First-principles data

crystal  space group  case  theory  remark  m_e* [m_e]
Ba2Hf3O12Sr2Zr  #2  -  DFT-r2SCAN  -  0.57
NbO8TaY2  #5  -  DFT-r2SCAN  -  3.10
Al3LaO9Y2  #164  -  WC  -  0.49
Na2NbO6Ta  #225  -  DFT-PBEsol  doubtful  0.39
SSeSn  #10  ultrathin sheet, 5-layer stack  PBE+D3(BJ)  -  0.51
Bi2Na2O3S  #44  -  DFT-r2SCAN  -  0.67
O1-NiO2  P-3m1  sheet, 2 layers  DFT-r2SCAN  -  0.88
W2MoTe2S2Se2  -  sheet  revTPSS  doubtful  0.53
Ag2C2MgO6  #2  -  r2SCAN+rVV10  -  0.59
Bi2BrClS2  #31  -  LAK  -  0.48
WMoS2Te2  Cm  sheet, 1 layer  DFT (LDA)  -  0.47
Mg2SeTe3Zn2  #6  -  DFT-PBEsol  -  0.11
Ga3InMg2O8  #166  -  PW91  -  0.26
Ga2SSe  #156  ultrathin sheet, layer count 1  PBE+D3  doubtful  0.19
AgCl2Cu  #156  -  PBE+D3  -  0.20
MgIn2Se4  R-3m  sheet, 1 layer  PBE+D3(BJ)  -  0.16
Ge4STe2Se  Pm  -  rVV10  doubtful  0.21
BrClN2Ti2  #25  -  RPBE  doubtful  0.33
GaLuO3  #161  -  DFT-PBEsol  -  0.36
Pb7S6Se  #12  -  DFT-r2SCAN  doubtful  0.17
CdMg2SSe5Zn3  #156  -  DFT-PBE  -  0.14
AlF8GaNa2  #38  -  DFT-r2SCAN  -  0.62
BaKNaO4Sn  #2  -  DFT-PBEsol  -  0.34
AlGa2N6Sc3  #12  -  RPBE  -  0.32
Br3Cd3Cl5Hg  #8  ultrathin sheet, 2-layer stack  PBE+D3(BJ)  -  0.56
WMoS3Se  Cm  -  DFT (LDA)  doubtful  0.65
Ca2O6TiZr  #87  -  DFT-PBEsol  doubtful  0.92
Li2NbO6Ta  #146  -  mBJ  doubtful  4.01
Ge2Sb2Se5  #164  -  DFT-r2SCAN  -  0.15
CaCdO6Sn2  #146  -  PBEsol+D3  -  0.26
AgAlTe2  #122  -  PW91  -  0.11
Mg3SSe2  #36  -  DFT (LDA)  -  0.20